Simulation summary

crystal; space group; theory; formation energy per atom [eV/atom]
ZnTi2Sb3; #115; r2SCAN; -0.37
NaAcP2S6; P-1; r2SCAN; -1.15
C9H10N2O4; #2; r2SCAN+rVV10; -0.28
Cd2KRbBr6; #15; r2SCAN+rVV10; -1.37